{"formula": "Si(110) slab with H atoms on the remaining surface sites", "case": "band of the Si-H stretch of SiH bonded to three Si (2 modes per cell) at the reacting site before the step SiH2CH3* → SiH* + CH4(g) (at two bonded surface atoms (Si-SiH2CH3 and Si-H)), cell area 1.3 nm²", "xc": "GGA-PBEsol", "remark": "not checked against measurements", "IR intensity per cell with the field normal to the surface [km/mol]": 11}